Relaxed structures from a DFT study of interstitial Li at the In core of the 90° Shockley partial in InP (F-43m)

They can include metastable forms and reference structures, such as a clean host or a free molecule. Learned potentials proposed many of the starting structures, and made any amorphous part.

The defect in the dipole's cell (In288LiP288, charge +3), relaxed in r2SCAN:
577
Lattice="20.4103 -20.5032 0.021 22.9027 20.5032 -0.0398 0 0 16.707" pbc="T T T"
P 11.415 -10.678 0.024
P 28.301 -7.248 -0.001
In 8.945 -6.387 0.021
In 30.704 -6.42 0.018
P 30.784 -3.858 0.005
P 37.697 -3.927 -0.002
P 8.848 -3.821 0.022
In 3.962 -2.987 0.013
In 1.113 0.425 0.011
P 36.879 2.932 -0.007
P 7.931 2.956 -0.002
In 17.384 3.914 -0.007
P 17.441 6.449 0.001
P 24.597 6.422 -0.011
P 31.88 6.356 0.038
In 34.304 7.239 -0.006
In 19.838 7.291 -0.008
In 27.02 7.265 -0.003
P 12.648 9.807 -0.015
P 19.842 9.836 0
P 27.051 9.826 -0.007
In 15.045 10.641 0.029
In 22.239 10.697 -0.011
In 29.47 10.675 0.009
P 29.437 13.241 -0.012
P 22.184 13.252 -0.016
In 17.396 14.031 -0.006
In 24.588 14.102 -0.02
P 24.458 16.66 -0.036
In 19.643 17.493 -0.031
P 3.552 -0.443 0.086
In 31.865 3.777 0.11
P 15.008 13.183 0.086
In 14.579 0.596 0.17
In 33.188 -3.083 0.286
P 33.937 -0.614 0.901
In 12.1 0.584 1.449
P 36.01 -0.629 1.742
P 12.753 -3.726 1.936
In 12.671 -6.317 2.035
In 15.281 -2.952 2.04
P 30.047 -0.494 2
P 22.964 -0.433 2.033
In 25.404 0.45 1.977
In 40.858 0.446 2.045
P 11.399 3.043 2.025
In 6.681 3.946 2.038
In 13.794 3.957 2.043
In 9.053 7.316 2.026
P 17.625 -17.511 2.092
In 20.03 -16.648 2.101
P 19.909 -14.096 2.095
P 27.076 -14.033 2.071
In 15.027 -13.278 2.1
In 22.307 -13.235 2.095
P 15.036 -10.697 2.096
P 22.283 -10.681 2.087
P 29.445 -10.658 2.075
In 31.856 -9.878 2.084
In 10.213 -9.779 2.116
In 17.462 -9.84 2.091
In 24.677 -9.813 2.088
P 17.522 -7.272 2.087
P 24.719 -7.261 2.082
P 31.845 -7.348 2.089
P 10.232 -7.186 2.103
In 19.948 -6.418 2.083
In 27.117 -6.41 2.082
P 20.104 -3.855 2.079
P 27.225 -3.855 2.07
P 5.237 -3.803 2.111
In 36.518 -3.14 2.101
In 22.531 -2.973 2.069
In 29.623 -3.034 2.089
P 15.927 -0.462 2.071
In 4.796 0.44 2.15
In 18.299 0.429 2.075
Li 9.073 1.973 2.14
P 4.364 2.976 2.079
P 18.514 2.982 2.071
P 25.707 2.996 2.057
In 35.544 3.714 2.079
In 28.165 3.826 2.068
In 20.912 3.862 2.073
P 35.505 6.311 2.069
P 21.007 6.415 2.079
P 28.24 6.392 2.079
P 13.83 6.48 2.078
In 30.675 7.233 2.131
In 16.244 7.274 2.085
In 23.411 7.287 2.079
P 16.244 9.813 2.111
P 23.439 9.845 2.079
P 30.704 9.816 2.096
In 18.638 10.668 2.089
In 25.851 10.702 2.08
P 18.587 13.217 2.092
P 25.819 13.266 2.072
In 20.974 14.087 2.075
In 28.233 14.129 2.079
P 20.843 16.642 2.058
In 23.228 17.508 2.053
P 22.86 20.056 2.06
In 34.228 -6.53 2.22
In 7.657 -2.913 2.15
P 33.031 2.883 2.248
P 7.286 -0.339 2.282
P 34.168 -3.996 2.408
In 32.352 0.416 2.647
P 12.33 -0.42 3.858
In 28.83 0.431 4.035
In 37.088 0.425 3.991
In 11.641 -2.9 4.091
P 26.442 -0.434 4.125
P 39.571 -0.439 4.059
In 14.726 0.415 4.109
P 14.931 2.975 4.104
P 36.85 2.967 4.149
P 7.888 3.094 4.133
In 39.288 3.834 4.133
In 17.327 3.85 4.139
In 24.509 3.863 4.149
P 10.251 6.54 4.123
P 24.447 16.65 4.145
In 19.643 17.526 4.134
P 21.226 -17.524 4.188
In 23.61 -16.649 4.197
P 16.275 -14.11 4.182
P 23.501 -14.101 4.184
In 18.692 -13.252 4.182
In 25.885 -13.234 4.183
P 11.419 -10.687 4.196
P 18.676 -10.691 4.177
P 25.852 -10.69 4.175
In 28.244 -9.854 4.169
In 13.831 -9.784 4.173
In 21.086 -9.833 4.176
P 21.14 -7.274 4.17
P 28.247 -7.318 4.171
P 13.861 -7.193 4.153
In 30.66 -6.583 4.184
In 16.315 -6.397 4.168
In 23.544 -6.402 4.168
In 9.029 -6.26 4.191
P 30.64 -4.063 4.162
P 37.708 -3.901 4.203
P 16.441 -3.828 4.163
P 23.686 -3.846 4.159
P 9.074 -3.64 4.2
In 3.945 -2.996 4.19
In 18.912 -2.993 4.163
In 26.092 -2.979 4.156
P 19.413 -0.462 4.171
P 3.579 -0.445 4.202
In 1.155 0.431 4.165
In 21.837 0.44 4.15
P 29.354 2.949 4.18
P 22.085 2.991 4.158
In 10.267 4.031 4.151
P 31.876 6.349 4.243
P 17.41 6.399 4.17
P 24.613 6.423 4.161
In 34.307 7.226 4.164
In 12.659 7.326 4.161
In 19.811 7.261 4.163
In 27.036 7.281 4.163
P 19.83 9.811 4.172
P 12.643 9.851 4.171
P 27.078 9.851 4.163
In 15.057 10.631 4.206
In 22.228 10.682 4.167
In 29.501 10.725 4.174
P 22.179 13.238 4.162
P 29.509 13.311 4.16
In 17.399 14.049 4.186
In 24.581 14.093 4.158
In 31.85 3.77 4.332
P 15.03 13.163 4.262
In 32.927 -3.12 4.487
In 8.326 0.538 4.539
P 32.252 -0.633 5.125
In 10.9 0.655 5.641
P 30.172 -0.63 5.945
P 36.124 -0.503 6.135
In 40.824 0.431 6.149
P 20.107 -3.855 6.247
In 29.584 -3.122 6.236
P 15.777 -0.47 6.244
In 18.247 0.431 6.232
In 25.36 0.463 6.244
P 18.472 2.981 6.242
P 25.684 3.006 6.249
P 11.426 3.088 6.189
In 13.802 3.914 6.152
In 20.895 3.851 6.241
In 28.128 3.856 6.241
P 13.838 6.446 6.233
In 9.053 7.315 6.233
In 23.405 7.271 6.247
P 25.804 13.24 6.244
In 20.977 14.095 6.247
In 28.217 14.09 6.243
P 20.839 16.653 6.225
In 23.226 17.52 6.23
P 22.862 20.071 6.199
P 17.602 -17.521 6.265
In 20.015 -16.662 6.274
P 19.9 -14.106 6.273
P 27.087 -14.065 6.273
In 15.069 -13.232 6.27
In 22.301 -13.247 6.274
P 15.052 -10.663 6.257
P 22.275 -10.691 6.267
P 29.447 -10.656 6.262
In 31.855 -9.862 6.288
In 10.214 -9.784 6.282
In 17.477 -9.826 6.263
In 24.67 -9.825 6.262
P 17.529 -7.262 6.251
P 24.707 -7.274 6.259
P 31.846 -7.328 6.297
P 10.23 -7.189 6.278
In 19.954 -6.415 6.257
In 27.107 -6.442 6.262
In 12.667 -6.328 6.263
P 5.207 -3.855 6.269
P 27.189 -3.891 6.256
P 12.735 -3.728 6.274
In 7.624 -2.984 6.271
In 15.249 -3.014 6.28
In 22.534 -2.978 6.25
In 36.509 -3.049 6.274
P 22.946 -0.438 6.259
In 4.638 0.434 6.335
P 4.391 2.985 6.262
In 35.638 3.839 6.278
In 6.748 3.897 6.272
P 20.994 6.405 6.252
P 28.228 6.415 6.26
P 35.555 6.399 6.254
In 16.24 7.269 6.254
In 30.661 7.261 6.307
P 16.244 9.807 6.293
P 23.431 9.828 6.253
P 30.698 9.837 6.27
In 18.641 10.657 6.26
In 25.845 10.679 6.252
P 18.597 13.203 6.264
In 34.239 -6.522 6.365
P 7.02 -0.482 6.434
P 33.217 2.938 6.43
P 34.191 -3.982 6.483
In 33.845 0.464 6.82
P 10.847 -0.367 8.124
In 29.131 0.437 8.187
In 37.362 0.401 8.166
In 25.886 -13.199 8.35
P 25.874 -10.654 8.347
In 28.27 -9.801 8.348
P 13.891 -7.242 8.329
In 16.334 -6.426 8.348
In 23.547 -6.402 8.35
P 16.485 -3.86 8.344
P 23.695 -3.84 8.341
In 18.937 -3.003 8.34
In 26.103 -2.957 8.338
In 11.308 -2.925 8.294
P 19.344 -0.459 8.34
P 39.75 -0.456 8.279
P 26.64 -0.431 8.256
In 21.766 0.441 8.329
In 15.087 0.678 8.329
P 36.878 2.932 8.346
P 7.942 2.98 8.334
P 22.061 2.988 8.334
P 29.387 2.977 8.308
P 14.913 3.149 8.323
In 39.291 3.848 8.326
In 17.372 3.907 8.335
In 24.487 3.869 8.334
In 10.261 3.953 8.27
P 17.419 6.439 8.349
P 24.594 6.422 8.343
P 10.252 6.477 8.311
In 34.304 7.239 8.346
In 12.656 7.272 8.325
In 19.827 7.278 8.343
P 12.651 9.802 8.339
P 27.054 9.829 8.346
In 22.234 10.689 8.342
P 22.182 13.246 8.337
P 29.451 13.252 8.341
In 17.395 14.029 8.347
In 24.587 14.098 8.333
P 24.459 16.656 8.317
In 19.641 17.492 8.321
P 21.226 -17.523 8.36
In 23.615 -16.652 8.371
P 16.278 -14.096 8.363
P 23.51 -14.098 8.359
In 18.696 -13.243 8.363
P 11.414 -10.678 8.375
P 18.674 -10.681 8.357
In 13.84 -9.82 8.353
In 21.086 -9.828 8.355
P 21.138 -7.267 8.351
P 28.302 -7.253 8.351
In 8.964 -6.376 8.371
In 30.703 -6.422 8.373
P 30.784 -3.859 8.358
P 37.695 -3.929 8.351
P 8.885 -3.803 8.378
In 3.965 -2.989 8.365
P 3.544 -0.447 8.437
In 1.109 0.427 8.363
In 8.311 0.423 8.421
P 31.879 6.356 8.391
In 27.019 7.267 8.351
P 19.834 9.826 8.353
In 15.047 10.639 8.382
In 29.474 10.682 8.362
P 15.008 13.181 8.439
In 31.865 3.777 8.464
In 33.188 -3.083 8.64
P 33.937 -0.615 9.254
P 36.01 -0.63 10.095
P 12.731 -3.764 10.313
In 25.388 0.447 10.337
In 11.517 0.65 10.315
P 17.628 -17.509 10.443
In 20.035 -16.649 10.449
P 19.912 -14.097 10.447
P 27.082 -14.057 10.424
In 22.313 -13.24 10.446
P 15.034 -10.696 10.448
P 22.285 -10.686 10.44
P 29.446 -10.66 10.431
In 31.858 -9.883 10.439
In 17.461 -9.838 10.448
In 24.682 -9.823 10.44
P 31.846 -7.352 10.443
P 17.518 -7.267 10.45
P 24.722 -7.269 10.434
In 12.663 -6.356 10.394
In 19.946 -6.417 10.44
In 27.118 -6.414 10.435
P 20.1 -3.853 10.439
P 27.227 -3.86 10.423
In 15.238 -3.007 10.396
In 22.528 -2.975 10.425
In 29.625 -3.036 10.443
P 15.755 -0.457 10.443
P 30.052 -0.497 10.354
P 22.941 -0.434 10.403
In 18.226 0.432 10.433
In 40.846 0.446 10.393
P 4.4 2.976 10.43
P 18.474 2.981 10.424
P 25.7 2.993 10.409
P 11.371 3.142 10.418
In 35.543 3.714 10.432
In 28.16 3.822 10.421
In 6.748 3.909 10.402
In 20.892 3.855 10.422
P 35.505 6.311 10.422
P 20.993 6.408 10.433
P 28.236 6.389 10.432
P 13.828 6.464 10.432
In 9.048 7.312 10.392
In 16.24 7.268 10.448
In 23.401 7.28 10.432
P 23.433 9.837 10.433
P 30.699 9.811 10.449
In 18.635 10.663 10.443
In 25.845 10.694 10.433
P 18.584 13.212 10.444
P 25.814 13.257 10.425
In 20.971 14.083 10.427
In 28.228 14.118 10.431
P 20.839 16.638 10.41
In 23.224 17.505 10.403
P 22.842 20.051 10.4
In 15.026 -13.277 10.452
In 10.209 -9.792 10.47
P 10.223 -7.201 10.459
P 5.23 -3.818 10.463
In 36.517 -3.141 10.454
In 7.647 -2.929 10.493
In 4.808 0.434 10.484
In 13.782 3.941 10.472
In 30.672 7.228 10.484
P 16.241 9.806 10.465
In 34.228 -6.532 10.574
P 7.291 -0.375 10.602
P 33.032 2.883 10.602
P 34.168 -3.998 10.762
In 32.355 0.415 11.002
In 37.088 0.425 12.345
P 12.346 -0.499 12.383
P 39.571 -0.44 12.413
In 28.831 0.429 12.385
P 21.231 -17.522 12.536
In 23.622 -16.656 12.539
P 16.275 -14.11 12.534
P 23.505 -14.107 12.535
In 18.693 -13.253 12.533
In 25.892 -13.246 12.531
P 18.676 -10.693 12.53
P 25.854 -10.699 12.528
In 28.243 -9.855 12.522
In 13.832 -9.792 12.53
In 21.088 -9.836 12.527
P 21.141 -7.277 12.522
P 28.248 -7.32 12.524
P 13.861 -7.202 12.514
In 30.661 -6.585 12.537
In 16.308 -6.383 12.528
In 23.546 -6.407 12.519
P 30.642 -4.065 12.515
P 23.688 -3.851 12.511
P 16.422 -3.804 12.527
In 3.936 -2.998 12.539
In 11.6 -2.994 12.476
In 18.899 -2.986 12.517
In 26.093 -2.984 12.508
P 3.547 -0.451 12.516
P 19.308 -0.442 12.547
P 26.443 -0.439 12.474
In 1.134 0.431 12.499
In 21.766 0.437 12.501
P 29.353 2.947 12.532
P 14.935 3.001 12.512
P 22.066 2.985 12.506
P 36.85 2.967 12.501
P 7.863 3.107 12.523
In 39.288 3.833 12.484
In 17.339 3.859 12.525
In 24.495 3.855 12.499
P 17.407 6.404 12.532
P 24.605 6.416 12.513
P 10.246 6.532 12.489
In 34.307 7.223 12.518
In 12.653 7.311 12.524
In 19.81 7.261 12.523
In 27.028 7.273 12.516
P 12.643 9.84 12.523
P 19.827 9.81 12.527
P 27.071 9.842 12.517
In 22.225 10.68 12.521
In 29.494 10.713 12.529
P 22.175 13.235 12.515
P 29.498 13.298 12.515
In 17.398 14.047 12.539
In 24.576 14.089 12.51
P 24.44 16.645 12.495
In 19.642 17.525 12.486
P 11.418 -10.691 12.551
In 9.018 -6.287 12.552
P 37.707 -3.903 12.556
P 9.044 -3.671 12.554
In 14.71 0.466 12.584
In 10.215 4.016 12.55
P 31.875 6.346 12.596
In 15.055 10.626 12.562
P 15.029 13.159 12.615
In 8.361 0.596 12.748
In 31.849 3.768 12.685
In 32.928 -3.121 12.84
P 32.254 -0.633 13.478
In 10.819 0.597 14.098
P 30.174 -0.63 14.297
P 36.127 -0.503 14.491
In 40.826 0.43 14.502
P 11.434 3.046 14.544
P 17.6 -17.522 14.616
In 20.013 -16.664 14.62
P 19.9 -14.108 14.624
P 27.079 -14.06 14.641
In 15.07 -13.234 14.624
In 22.301 -13.249 14.621
P 15.053 -10.665 14.614
P 22.276 -10.693 14.618
P 29.445 -10.652 14.618
In 31.854 -9.863 14.639
In 10.212 -9.789 14.638
In 17.477 -9.823 14.614
In 24.67 -9.825 14.61
P 17.529 -7.259 14.601
P 24.708 -7.275 14.611
P 31.846 -7.328 14.649
P 10.226 -7.197 14.639
In 19.954 -6.412 14.606
In 27.107 -6.441 14.614
In 12.667 -6.339 14.628
P 5.189 -3.865 14.621
P 20.104 -3.853 14.594
P 27.19 -3.891 14.608
P 12.74 -3.744 14.644
In 29.585 -3.122 14.588
In 7.598 -2.981 14.619
In 22.53 -2.979 14.598
In 36.51 -3.049 14.628
In 15.244 -2.942 14.645
P 6.948 -0.484 14.604
P 22.932 -0.438 14.585
In 25.348 0.461 14.582
P 4.371 2.983 14.626
P 18.483 2.976 14.61
P 25.68 3.004 14.597
In 20.896 3.847 14.6
In 35.638 3.838 14.632
In 6.725 3.902 14.627
In 13.815 3.901 14.607
In 28.124 3.853 14.592
P 13.834 6.439 14.594
P 20.996 6.402 14.608
P 28.226 6.412 14.613
P 35.555 6.398 14.608
In 9.047 7.319 14.588
In 16.237 7.265 14.626
In 23.404 7.268 14.602
P 16.243 9.805 14.649
P 23.429 9.825 14.607
P 30.695 9.831 14.625
In 18.639 10.657 14.617
In 25.841 10.674 14.605
P 18.596 13.204 14.617
P 25.795 13.234 14.597
In 20.976 14.096 14.601
In 28.207 14.082 14.598
P 20.839 16.654 14.579
In 23.225 17.521 14.582
P 22.866 20.072 14.551
In 34.239 -6.522 14.718
In 4.585 0.428 14.651
In 18.131 0.434 14.652
In 30.659 7.257 14.66
P 34.193 -3.982 14.837
P 15.668 -0.398 14.751
P 33.218 2.938 14.783
In 33.847 0.463 15.174
P 10.543 -0.452 16.432
In 29.13 0.438 16.536
In 37.367 0.401 16.523
In 11.265 -2.937 16.626
P 39.757 -0.454 16.638
P 26.638 -0.429 16.596
In 10.287 3.941 16.614
P 21.208 -17.526 16.715
In 23.588 -16.647 16.719
P 16.279 -14.098 16.717
P 23.501 -14.093 16.715
In 18.696 -13.244 16.714
In 25.873 -13.183 16.701
P 18.674 -10.682 16.707
P 25.869 -10.642 16.704
In 13.841 -9.819 16.71
In 21.087 -9.827 16.705
In 28.268 -9.795 16.701
P 21.138 -7.266 16.699
P 13.895 -7.244 16.69
In 16.335 -6.415 16.696
In 23.546 -6.399 16.699
P 16.487 -3.855 16.684
P 23.694 -3.838 16.689
In 18.934 -2.998 16.691
In 26.102 -2.956 16.688
P 19.374 -0.463 16.673
In 8.112 0.322 16.652
In 21.779 0.443 16.667
P 22.074 2.989 16.688
P 29.387 2.978 16.659
P 14.999 3.108 16.692
In 39.292 3.847 16.68
In 24.494 3.869 16.687
P 10.248 6.468 16.658
In 12.653 7.277 16.679
